Calculated properties

Ba$_3$ZnP$_2$Se [P4/mmm, #123]
functional: HSE06@PBE
theoretical smallest direct gap: 1.478 eV